Computed values

In3O4 [Fd-3m]
functional: MACE-MPA-0 (machine-learned potential)
volume per atom: 14.9 Å3/atom

Li3Na2F5 [I4/mmm, no. 139], (001) biaxial strain, ε = -3%
functional: PBE
strain-induced change in total energy: 6.917 meV/atom
mean in-plane stress (negative in compression): -3.901 GPa

Sc2YP3 [P4/mmm, no. 123]
functional: HSE06
calculated energy gap: 0.00 eV

VTa3Si4 [Pmmm]
functional: r2SCAN
electronic density of states near the Fermi level (within about 0.2 eV): 0.394 states/eV per atom